{"compound": "Rb4F3Br", "space_group": "Pmmm, no. 47", "method": "PBEsol", "formation energy from the elements [eV/atom]": -2.41}